First-principles data

At the DFT (PBEsol) level, trigonal Y3Sb2S [P-3m1, #164] shows an elastic stiffness constant C33 of 114.1 GPa, an elastic stiffness constant C44 of 65.58 GPa, a ν_VRH of 0.253, a longitudinal sound speed in the polycrystalline material of 4.768 km s⁻¹, a transverse elastic wave velocity in the polycrystal of 2.742 km s⁻¹ and a θD from the mean sound velocity of 307.1 K.

According to DFT (PBEsol), tetragonal intermetallic CaMg5Y4 [P4/mmm, #123] has an elastic stiffness constant C33 of 50.62 GPa, an elastic stiffness constant C44 of 35.95 GPa, a ν_VRH of 0.272, a longitudinal sound speed in the polycrystalline material of 4.635 km s⁻¹, a transverse elastic wave velocity in the polycrystal of 2.596 km s⁻¹ and a θD from the mean sound velocity of 285.8 K.

At the DFT (PBEsol) level, Sc2IrO6 [P42/mnm] shows an elastic stiffness constant C33 of 319.6 GPa, an elastic stiffness constant C44 of 74.99 GPa and a ν_VRH of 0.347.

According to DFT (PBEsol), tetragonal intermetallic Sc3Zn2Ga [P4/mmm, #123] has an elastic stiffness constant C33 of 113.1 GPa, an elastic stiffness constant C44 of 79.29 GPa, a ν_VRH of 0.265, a longitudinal sound speed in the polycrystalline material of 5.355 km s⁻¹, a transverse elastic wave velocity in the polycrystal of 3.027 km s⁻¹ and a θD from the mean sound velocity of 382.3 K.

At the HSE06 hybrid DFT level, trigonal chromium tungsten molybdenum carbide Cr3WMo2C6 [P3m1, #156] shows an elastic stiffness constant C33 of 941.2 GPa, an elastic stiffness constant C44 of 298.8 GPa and a ν_VRH of 0.218.

At the DFT (PBEsol) level, trigonal cadmium bismuth antimonide CdBiSb [P3m1, #156] shows an elastic stiffness constant C33 of 57.27 GPa, an elastic stiffness constant C44 of 30.47 GPa, a ν_VRH of 0.328, a longitudinal sound speed in the polycrystalline material of 2.872 km s⁻¹, a transverse elastic wave velocity in the polycrystal of 1.454 km s⁻¹ and a θD from the mean sound velocity of 158.7 K.

According to r2SCAN meta-GGA, rhombohedral cobalt copper oxide CoCuO3 [R-3, #148] has an elastic stiffness constant C33 of 303.8 GPa, an elastic stiffness constant C44 of 36.23 GPa, a ν_VRH of 0.394, a longitudinal sound speed in the polycrystalline material of 6.882 km s⁻¹, a transverse elastic wave velocity in the polycrystal of 2.882 km s⁻¹ and a θD from the mean sound velocity of 467.4 K.

According to DFT (PBEsol), Ga2Te5 [I4/m] has an elastic stiffness constant C33 of 65.84 GPa, an elastic stiffness constant C44 of 17.80 GPa, a ν_VRH of 0.160, a longitudinal sound speed in the polycrystalline material of 2.835 km s⁻¹, a transverse elastic wave velocity in the polycrystal of 1.803 km s⁻¹ and a θD from the mean sound velocity of 189.7 K.

At the DFT (PBEsol) level, tetragonal intermetallic Ta3Mo5 [I4/mmm, #139] shows an elastic stiffness constant C33 of 446.0 GPa, an elastic stiffness constant C44 of 93.93 GPa, a ν_VRH of 0.314, a longitudinal sound speed in the polycrystalline material of 5.513 km s⁻¹, a transverse elastic wave velocity in the polycrystal of 2.873 km s⁻¹ and a θD from the mean sound velocity of 379.3 K.

At the DFT (PBEsol) level, tetragonal intermetallic Ti3Bi [I4/mcm, #140] shows an elastic stiffness constant C33 of 188.6 GPa, an elastic stiffness constant C44 of 28.42 GPa, a ν_VRH of 0.298, a longitudinal sound speed in the polycrystalline material of 4.648 km s⁻¹, a transverse elastic wave velocity in the polycrystal of 2.493 km s⁻¹ and a θD from the mean sound velocity of 312.8 K.

At the DFT (PBEsol) level, Sc4IrCo2 [R-3m] shows an elastic stiffness constant C33 of 146.4 GPa, an elastic stiffness constant C44 of 58.74 GPa, a ν_VRH of 0.324, a longitudinal sound speed in the polycrystalline material of 4.963 km s⁻¹, a transverse elastic wave velocity in the polycrystal of 2.532 km s⁻¹ and a θD from the mean sound velocity of 329.0 K.

According to DFT (PBEsol), tetragonal intermetallic Rh2ZnIn5 [P42/m, #84] has an elastic stiffness constant C33 of 117.4 GPa, an elastic stiffness constant C44 of 58.26 GPa, a ν_VRH of 0.294, a longitudinal sound speed in the polycrystalline material of 4.316 km s⁻¹, a transverse elastic wave velocity in the polycrystal of 2.332 km s⁻¹ and a θD from the mean sound velocity of 280.6 K.